Simulation summary

* Cl atom transfer from adsorbed AlCl3I to the Al-terminated Al3Ta(110) surface, leaving AlCl2I*: RPBE//rev-vdW-DF2 forward barrier Ea,fwd, referenced to the adsorbed reactant 0.75 eV
* surface reaction SiFI* → SiI* + F* on the Si-terminated MnP-type RhSi(011) surface (axes b < a < c): RPBE//rev-vdW-DF2 forward barrier Ea,fwd, referenced to the adsorbed reactant 0.52 eV
* CF2C(O)O* dissociation to CFC(O)O* + F* at the (0001) surface of ruthenium: optB88-vdW//rev-vdW-DF2 (remark: the same calculation in rev-vdW-DF2 missed its lab check) forward barrier Ea,fwd, referenced to the adsorbed reactant 0.41 eV
* dissociation of adsorbed NO into adsorbed N and O on Al/Sc-terminated Al3Sc(111): r2SCAN+rVV10//rev-vdW-DF2 (remark: the same calculation in rev-vdW-DF2 missed its lab check) forward barrier Ea,fwd, referenced to the adsorbed reactant 0.27 eV
* reaction Rh(acac)(CO)2* → Rh(CH3C(O)CHC(CH2)O)(CO)2* + H* on Rh(111) precovered with 5.1 O per nm², 1.57 nm² cell, acac: acetylacetonate: RPBE//rev-vdW-DF2 (remark: the reactant is unbound in this method, so this means little) forward barrier Ea,fwd, referenced to the adsorbed reactant 0.72 eV
* F atom transfer from adsorbed SiF3 to the Si-terminated Mo3Si(110) surface, leaving SiF2*: RPBE//rev-vdW-DF2 forward barrier Ea,fwd, referenced to the adsorbed reactant 0.49 eV
* Ir(CH2CHCH2)2(CH2CHCH)(a) → Ir(CH2CHCH2)2(a) + CH2CHCH(a) on the iridium (111) surface: r2SCAN+rVV10//rev-vdW-DF2 (remark: the same calculation in rev-vdW-DF2 missed its lab check) forward barrier Ea,fwd, referenced to the adsorbed reactant 0.52 eV
* bond cleavage in Mo(NH)Br4* yielding Mo(NH)Br3* and Br* on the Mo/N-terminated (001) facet of β-phase Mo2N: r2SCAN+rVV10//rev-vdW-DF2 (remark: the same calculation in rev-vdW-DF2 missed its lab check) forward barrier Ea,fwd, referenced to the adsorbed reactant 0.30 eV
* reaction SiF2I2* → SiF2I* + I* on Ru/Si-terminated CsCl-type RuSi(110): optB88-vdW//rev-vdW-DF2 (remark: the same calculation in rev-vdW-DF2 missed its lab check; an adsorbed state has a lower form, perhaps behind a barrier; it probably has a faster way to split) forward barrier Ea,fwd, referenced to the adsorbed reactant 0.17 eV
* the reaction IrH* → Ir* + H* on Si-terminated IrSi(011) (axes b < a < c): r2SCAN+rVV10//rev-vdW-DF2 (remark: the same calculation in rev-vdW-DF2 missed its lab check) forward barrier Ea,fwd, referenced to the adsorbed reactant 0.87 eV
* reaction Ta(N(CH3)2)2(NH2)* → Ta(N(CH3)2)(NH2)* + N(CH3)2* on N-terminated ε-TaN(10-11): RPBE//rev-vdW-DF2 forward barrier Ea,fwd, referenced to the adsorbed reactant 0.57 eV
* reaction Mo(PhEt)2* → Mo(cyclo[C(CHCH3)CHCHCHCHCH])(PhEt)* + H* on Mo(110) precovered with 0.6 PhEt per nm², 1.75 nm² cell, PhEt: ethylbenzene: optB88-vdW//rev-vdW-DF2 (remark: the same calculation in rev-vdW-DF2 missed its lab check on clean surfaces' barriers) forward barrier Ea,fwd, referenced to the adsorbed reactant 0.26 eV, transition-state energy relative to that on the clean surface, both referenced to the gas phase 0.06 eV